Formula & Space group & Case & Theory & Remark & Result \\
\hline
LiMg$_{8}$ScO$_{10}$ & Cmmm & - & DFT-r2SCAN & - & V/N 9.4 Å^3/atom \\
scheelite-type YAsO4 & I41/a & - & DFT-r2SCAN & - & theoretical min. direct gap 4.91 eV \\
YBiO$_{4}$ & C2/c & - & r2SCAN+rVV10 & - & formation enthalpy -2.28 eV/atom \\
La$_{2}$Sb$_{3}$Te (110) & P$\bar{4}$m2 & - & r2SCAN+rVV10 & - & surface energy σ 0.37 J m⁻² \\
Na$_{2}$PbF$_{6}$ & P$\bar{3}$1m & - & r2SCAN+rVV10 & - & V/N 13.9 Å^3/atom \\
SrCu$_{2}$SiSe$_{4}$ & Ama2 & - & DFT-r2SCAN & - & optical dielectric constant calculated with r2SCAN 7.01 \\
GdPt$_{3}$Ge & P4mm & - & DFT-r2SCAN & - & formation enthalpy -0.97 eV/atom \\
Rb$_{2}$ThB$_{6}$O$_{12}$ & R$\bar{3}$ & - & r2SCAN+rVV10 & - & magnetic moment 0.00 μB/atom \\
Sr2Pd2Cd & Immm & (112) surface & DFT-r2SCAN & - & surface energy σ 0.67 J m⁻² \\
P-doped MoTe$_{2}$ (10^18 cm⁻³) grown at 650 °C with an anion share of 0.3 & - & - & VASP (PBEsol) & in holes, at the solubility limit & log10 of the doping limit in cm⁻³ 15.37 \\
LaSi$_{2}$P$_{2}$N$_{7}$ (100) & Pmn2$_{1}$ & - & DFT-r2SCAN & - & surface energy σ 2.01 J m⁻² \\
Th$_{3}$P$_{4}$ & I$\bar{4}$3d & - & DFT-r2SCAN & - & magnetic moment 0.00 μB/atom \\
MoO$_{2}$Br$_{2}$ & Cc & - & DFT-HSE06 & - & theoretical min. direct gap 2.21 eV \\
Ba$_{3}$YTe$_{2}$Se$_{3}$ (11$\bar{2}$0) & P6$_{3}$/mcm & - & r2SCAN+rVV10 & - & surface energy σ 0.58 J m⁻² \\
Si: silicon with 2 O and 1 H added, in charge state −1, structure c03d08 & - & - & DFT-r2SCAN & - & E − E$_{start}$ -0.85 eV \\
Cs$_{2}$LiScCl$_{6}$ & R$\bar{3}$m & - & r2SCAN+rVV10 & - & volumetric mass density 3.28 g/cm^3; ΔE vs. competing phases -23 meV/atom; cohesive energy per atom 3.99 eV/atom \\